## SnSi7Ge8 (space group P-4m2)
PBEsol results
C33: 129.2 GPa
C44: 62.41 GPa
ν (Hill average): 0.226
empirical Vickers hardness estimate: 7.868 GPa
polycrystalline longitudinal elastic wave velocity vl: 5.929 km s⁻¹
transverse acoustic velocity vT in polycrystalline form: 3.528 km s⁻¹

## ordered Ga0.5Al0.5P (space group P-4m2)
PBEsol results
C33: 130.8 GPa
C44: 62.86 GPa